First-principles data

a-InGaZnO₄ at a low density of 5.53 g/cm³, O atom (of a hydroxyl; neighbours Zn at 2.01 Å (which has 4 O), Ga at 2.09 Å (5 O), In at 2.25 Å (6 O); H at 0.990 Å; 0.99 Å from the defect) at interstitial H (charge -1; as a hydroxyl; nearest metals Zn at 2.4 Å, Ga at 2.4 Å, Ga at 2.5 Å, Ga at 2.6 Å and In at 2.7 Å); r2SCAN meta-GGA (remark: such values missed their lab check; a learned potential made the glass; metals trap two of the electrons, and in HSE06 such forms are almost never as stable as charge +1; includes a lasting rearrangement of the glass); ¹⁷O quadrupole coupling constant (C_Q) -3.92 MHz; ηQ 0.35